{"formula": "Ca2RuH4 (calcium ruthenium hydride)", "sg": "Cmcm", "xc": "DFT-r2SCAN", "shear modulus [GPa]": 34, "Young's modulus [GPa]": 84}
{"formula": "Pr4CuS3 (praseodymium copper sulfide)", "sg": "I4/mmm", "xc": "DFT-r2SCAN", "shear modulus [GPa]": 41, "Young's modulus [GPa]": 105}
{"formula": "Bi3MnO7 (bismuth manganese oxide)", "sg": "Pm", "xc": "r2SCAN+U", "shear modulus [GPa]": 49, "Young's modulus [GPa]": 126}
{"formula": "Nd5Ru19P12 (neodymium ruthenium phosphide)", "sg": "P-62m", "xc": "DFT-r2SCAN", "shear modulus [GPa]": 96, "Young's modulus [GPa]": 252}
{"formula": "CrP4", "sg": "C2/c", "xc": "DFT-r2SCAN", "shear modulus [GPa]": 78, "Young's modulus [GPa]": 184}
{"formula": "Sm3GaO6 (samarium gallium oxide)", "sg": "Cmc2_1", "xc": "DFT-r2SCAN", "shear modulus [GPa]": 61, "Young's modulus [GPa]": 161}
{"formula": "B20 GeRu", "xc": "DFT-r2SCAN", "shear modulus [GPa]": 90, "Young's modulus [GPa]": 232}
{"formula": "KLiS (potassium lithium sulfide)", "sg": "P4/nmm", "xc": "DFT-r2SCAN", "shear modulus [GPa]": 19, "Young's modulus [GPa]": 47}